Simulation summary

Q: What does vdW-DF-cx give for a neutral cobalt-on-aluminum antisite (12-fold site) in HfCoAl$_5$ intermetallic [P4/mmm] (28-atom simulation cell, with respect to the elemental phases) (remark: doubtful: it includes the strain energy of another functional's geometry)?
A: The defect formation enthalpy ΔH$_f$ is -0.70 eV.

Task: estimate the HSE result for a neutral Ag-on-La antisite (next to 3 Ag and 4 Ni) in La2NiAg [P21/m] (32-atom cell, from the pure elements) (remark: doubtful: it includes the strain energy of another functional's geometry).
Answer: defect formation enthalpy ΔH$_f$ 0.85 eV

Task: estimate the r²SCAN result for a neutral antimony-on-gold antisite (8-fold site) in Ca$_4$Au$_3$Sb (calcium gold antimonide) [I4/mmm] (32-atom simulation cell, with respect to the elemental phases).
Answer: defect formation enthalpy ΔH$_f$ -0.85 eV

Task: estimate the PET-OMat-S (machine-learned potential) result for the neutral titanium vacancy (next to 7 Co, 1 Ta and 6 Ti) in Ti$_6$TaCo$_5$ intermetallic [Immm] (24-atom simulation cell, with respect to the elemental phases).
Answer: defect formation enthalpy ΔH$_f$ 2.52 eV

Task: estimate the LDA result for the neutral aluminum vacancy (site 1 of 3) in SrY$_2$Al$_9$ intermetallic [R-3m] (48-atom simulation cell, with respect to the elemental phases) (remark: doubtful: it includes the strain energy of another functional's geometry).
Answer: defect formation enthalpy ΔH$_f$ 1.51 eV

Task: estimate the r²SCAN+rVV10 result for a neutral carbon interstitial in ZrNb$_4$CrC$_6$ (zirconium niobium chromium carbide) [P2/m] (24-atom simulation cell, with respect to the elemental phases) (remark: not the ground state; doubtful: it includes the strain energy of another functional's geometry).
Answer: defect formation enthalpy ΔH$_f$ 3.01 eV

Task: estimate the WC result for the neutral phosphorus vacancy in BaZn$_2$GaP (barium zinc gallium phosphide) [I4mm] (25-atom simulation cell, with respect to the elemental phases) (remark: doubtful: it includes the strain energy of another functional's geometry).
Answer: defect formation enthalpy ΔH$_f$ 2.31 eV

Task: estimate the PET-OMat-S (machine-learned potential) result for a neutral barium interstitial in Ba$_2$Ga$_3$Si (barium gallium silicide) [P-6m2] (24-atom simulation cell, with respect to the elemental phases).
Answer: defect formation enthalpy ΔH$_f$ 2.61 eV

Task: estimate the GGA-PBEsol result for a neutral O vacancy (next to 2 Cu and 1 Hf) in CuInHfO4 [Pmc21] (28-atom cell, from the pure elements).
Answer: defect formation enthalpy ΔH$_f$ 3.51 eV

Task: estimate the r²SCAN result for a neutral aluminum-on-rhodium antisite in RhCo$_3$Al$_4$ intermetallic [P4/mmm] (32-atom simulation cell, with respect to the elemental phases) (remark: doubtful: the run may have ended in a false, metastable or unconverged electronic or spin state).
Answer: defect formation enthalpy ΔH$_f$ 2.17 eV

Task: estimate the HSE result for a neutral barium interstitial in BaCu$_3$S$_3$ (barium copper sulfide) [R-3] (28-atom simulation cell, with respect to the elemental phases) (remark: doubtful: it includes the strain energy of another functional's geometry).
Answer: defect formation enthalpy ΔH$_f$ -4.16 eV

Q: What does PET-OMat-S (machine-learned potential) give for the neutral tungsten vacancy in WCo$_3$Ni$_4$ intermetallic [I4/mmm] (32-atom simulation cell, with respect to the elemental phases)?
A: The defect formation enthalpy ΔH$_f$ is 1.63 eV.

Q: What does HSE give for a neutral copper-on-zirconium antisite in ZrCu$_4$Zn intermetallic [F-43m] (24-atom simulation cell, with respect to the elemental phases) (remark: doubtful: it includes the strain energy of another functional's geometry)?
A: The defect formation enthalpy ΔH$_f$ is 1.46 eV.

Q: What does GGA-PBEsol give for the neutral tin vacancy (next to 3 Ge and 1 Sn) in Sn$_2$Ge$_5$ (tin germanide) [P-1] (28-atom supercell, Sn-rich conditions)?
A: The defect formation enthalpy ΔH$_f$ is 1.89 eV.

Task: estimate the MACE-MPA-0+D3(BJ) (machine-learned potential) result for a neutral N-on-P antisite (site 1 of 3) in Al3NP2 [P-4m2] (48-atom cell, from the pure elements).
Answer: defect formation enthalpy ΔH$_f$ -1.22 eV

Q: What does rVV10 give for the neutral bromine vacancy (site 1 of 3) in molybdenum(IV) bromide (MoBr$_4$) [C2/m] (30-atom supercell, Mo-rich conditions) (remark: doubtful)?
A: The defect formation enthalpy ΔH$_f$ is 2.03 eV.

Task: estimate the HSE result for a neutral Au interstitial in ZrAuGe2 [C2/m] (32-atom cell, from the pure elements) (remark: doubtful: it includes the strain energy of another functional's geometry).
Answer: defect formation enthalpy ΔH$_f$ 1.36 eV

Q: What does r²SCAN+D3(BJ) give for a neutral indium-on-antimony antisite (site 1 of 2) in In$_4$Sb$_3$Se [I-42m] (32-atom simulation cell, with respect to the elemental phases) (remark: doubtful: it includes the strain energy of another functional's geometry)?
A: The defect formation enthalpy ΔH$_f$ is -0.42 eV.

Q: What does HSE give for the neutral europium vacancy in EuMn$_2$As$_2$ (europium manganese arsenide) [P-3m1] (30-atom simulation cell, with respect to the elemental phases) (remark: doubtful: it includes the strain energy of another functional's geometry)?
A: The defect formation enthalpy ΔH$_f$ is 3.72 eV.

Task: estimate the r²SCAN result for the neutral oxygen vacancy (site 2 of 4) in ordered Mg$_{0.75}$Cd$_{0.125}$Zn$_{0.125}$O [C2/m] (32-atom simulation cell, with respect to the elemental phases).
Answer: defect formation enthalpy ΔH$_f$ 4.96 eV

Task: estimate the MACE-MPA-0 (machine-learned potential) result for the neutral aluminum vacancy in PdNi$_3$Ga$_3$Al intermetallic [R3] (32-atom simulation cell, with respect to the elemental phases).
Answer: defect formation enthalpy ΔH$_f$ 2.34 eV

Q: What does SevenNet-l3i5 (machine-learned potential) give for the neutral cesium vacancy (next to 1 H) in Cs$_4$HITe [I4mm] (35-atom simulation cell, with respect to the elemental phases)?
A: The defect formation enthalpy ΔH$_f$ is 1.69 eV.

Q: What does LDA give for a neutral mercury interstitial in ordered HgS$_{0.75}$Se$_{0.25}$ [P3m1] (48-atom simulation cell, with respect to the elemental phases) (remark: doubtful: it includes the strain energy of another functional's geometry)?
A: The defect formation enthalpy ΔH$_f$ is 1.18 eV.

Q: What does HSE give for a neutral tin-on-palladium antisite in SrPdSn$_3$ intermetallic [I4mm] (25-atom simulation cell, with respect to the elemental phases) (remark: doubtful: it includes the strain energy of another functional's geometry)?
A: The defect formation enthalpy ΔH$_f$ is 2.77 eV.